Within r²SCAN, BiNbO4 (Cmc2_1, orthorhombic) (remark: has imaginary modes) is found to have a most imaginary phonon frequency of -117 cm-1, a highest phonon frequency of 939 cm-1 and a highest longitudinal phonon frequency at gamma of 939 cm-1.